DFT results

DD-PBE0 on HSE06 geometries predicts that Ti on B's site in BN [F-43m] (charge 0, spin 1/2, about D2d symmetry, nucleus: B with 4 N at 1.56 to 1.57 Å, 3.61 Å from the atom with the most spin, mean of 4 alike) has an a_iso(¹¹B) of 0.14 MHz, a b(¹¹B) (A∥ = a + 2b) of 0.59 MHz, a CQ(¹¹B) of -0.05 MHz and a Voronoi spin population of the atom of 0.000 electrons.